crystal; symmetry; case; theory; remark; surface energy σ [J m⁻²]
NbPd₃Zn₂(110) surface; P4/mmm; slab thickness = 6.0 Å; r²SCAN; -; 1.78
Pu; Fddd; (010) surface, 4.1 Å film; optB86b-vdW; doubtful: it includes the strain energy of another functional's geometry; 2.44